{"compound": "amorphous LaAlO3", "system": "reaction Al-O + CH3OH → Al-OCH3 + H-O of one molecule with one Al-O bond, at one 1.81 Å bond picked as typical, with the attacked Al bonded to 4 O, and the leaving O to 2 Al and 2 La at angles of 94°, 97° and 158° to the bond, in the product", "method": "r²SCAN+rVV10", "remark": "a learned potential made the glass; other bonds change too; the attacked bond doesn't fully break", "distance from the attacked Al to the leaving O [Å]": 1.82, "distance from the attacked Al to the molecule's O [Å]": 1.88, "distance from the molecule's O to the transferred H [Å]": 2.55, "distance from the leaving O to the transferred H [Å]": 0.98}